Crystal & Space group & Case & Theory & Result \\
\hline
AgAu & #166 & (11-20) surface plane, slab thickness = 8.8 Å & DFT (PBE) & work function 4.58 eV \\
Zn5SSe2Te2 & #8 & - & HSE06@PBE & calculated band gap 1.71 eV \\
FeLa2LiO6 & #148 & - & PBEsol+U & largest spin moment on one atom 2.802 μB \\
AlSc2YO6 & #146 & - & DFT-LDA & energy of formation -3.70 eV per atom \\